Simulation summary

Calculations on ordered Al0.5Ga0.5P0.5As0.5 (R3m) ((2+2) SL) with HSE06@PBE yield a calculated band gap of 2.02 eV. Calculations on a sheet of GaSe with PBE+D3(BJ) yield an E_vac − E_CBM of 3.80 eV. With rev-vdW-DF2, we obtain for a sheet of GeSb2Se4 (bilayer, one layer rotated by 180°, Se directly above Se) (remark: doubtful) a work function Φ of 5.79 eV. With GGA-PBEsol, we obtain for VNbO4 (I-4m2) a formation energy per atom of -2.56 eV/atom.